{"formula": "nitrogen interstitial in the subsurface region of Rh(110)", "case": "1.6 N atoms/nm², most stable site up to 2.15 Å deep", "xc": "BEEF-vdW on rescaled rev-vdW-DF2 geometries", "remark": "the same calculation in rev-vdW-DF2 missed its lab check on pure metals", "solution energy of nitrogen with respect to gaseous NH3 less 3/2 H2 (exothermic negative) [eV]": 1.60, "E_rel with respect to N_ads [eV]": 0.84}
{"formula": "fluorine interstitial in the subsurface region of Al(111)", "case": "2.0 F atoms/nm², most stable site 2.15 to 4.3 Å deep", "xc": "r2SCAN+rVV10 on rescaled rev-vdW-DF2 geometries", "remark": "the same calculation in rev-vdW-DF2 missed its lab check on pure metals", "absorption energy of fluorine with respect to gaseous HF minus half a molecule of H2 (negative values are exothermic) [eV]": 0.34}
{"formula": "boron interstitial in the subsurface region of Mo(110)", "case": "1.8 B atoms/nm², most stable site up to 2.15 Å deep", "xc": "BEEF-vdW on rescaled rev-vdW-DF2 geometries", "remark": "the same calculation in rev-vdW-DF2 missed its lab check on pure metals", "solution energy of boron with respect to gaseous BH3 less 3/2 H2 (exothermic negative) [eV]": -0.21, "E_rel with respect to B_ads [eV]": 0.55}
{"formula": "nitrogen interstitial in the subsurface region of Ru(10-10)", "case": "1.4 N atoms/nm², most stable site 2.15 to 4.3 Å deep", "xc": "r2SCAN+rVV10 on rescaled rev-vdW-DF2 geometries", "remark": "the same calculation in rev-vdW-DF2 missed its lab check on pure metals", "solution energy of nitrogen with respect to gaseous NH3 less 3/2 H2 (exothermic negative) [eV]": 2.85, "E_rel with respect to N_ads [eV]": 2.65}
{"formula": "subsurface H interstitial in CoSi2(110) (Co/Si termination)", "case": "1.2 H atoms/nm², most stable site 2.15 to 4.3 Å deep", "xc": "BEEF-vdW on rescaled rev-vdW-DF2 geometries", "remark": "the same calculation in rev-vdW-DF2 missed its lab check on pure metals", "absorption energy of H relative to ½ H2(g) (negative = exothermic) [eV]": 0.95, "E_rel with respect to H_ads [eV]": 1.05}
{"formula": "subsurface interstitial N under the Si-terminated IrSi(011) surface", "case": "axes b < a < c, 1.3 N atoms/nm², most stable site up to 2.15 Å deep", "xc": "r2SCAN+rVV10 on rescaled rev-vdW-DF2 geometries", "remark": "the same calculation in rev-vdW-DF2 missed its lab check on pure metals", "solution energy of nitrogen with respect to gaseous NH3 less 3/2 H2 (exothermic negative) [eV]": 2.89, "E_rel with respect to N_ads [eV]": 1.24}
{"formula": "subsurface interstitial C under the Ir(111) surface", "case": "1.7 C atoms/nm², most stable site 2.15 to 4.3 Å deep", "xc": "r2SCAN+rVV10 on rescaled rev-vdW-DF2 geometries", "remark": "the same calculation in rev-vdW-DF2 missed its lab check on pure metals", "absorption energy (C referenced to gas-phase CH4 − 2 H2, negative = exothermic) [eV]": 3.85, "E_rel with respect to C_ads [eV]": 2.25}
{"formula": "subsurface interstitial F under the Si-terminated tetragonal MoSi2(112) surface", "case": "1.2 F atoms/nm², most stable site 2.15 to 4.3 Å deep", "xc": "r2SCAN+rVV10 on rescaled rev-vdW-DF2 geometries", "remark": "the same calculation in rev-vdW-DF2 missed its lab check on pure metals", "absorption energy of fluorine with respect to gaseous HF minus half a molecule of H2 (negative values are exothermic) [eV]": 4.46, "E_rel with respect to F_ads [eV]": 6.37}